DFT results

- amorphous InGaZnO4 (a-InGaZnO4), O atom (bonded to 2 In, 1 Ga and 1 Zn; 3.16 Å from the defect) at an O vacancy holding two H (charge 0; as two H on metals; the missing O was bonded to 1 Ga and 3 Zn; nearest metals Zn at 1.7 Å, Zn at 1.9 Å, Zn at 2.5 Å, Ga at 3.1 Å and In at 3.4 Å): r²SCAN (remark: not checked against measurements; a learned potential made the glass; with the core hole its sign may differ) initial-state O 1s core-level shift (CLS) from the mean O binding energy in the defect-free film -0.01 eV, O 1s binding energy shift without final-state effects, relative to the same atom in the absence of the defect -0.12 eV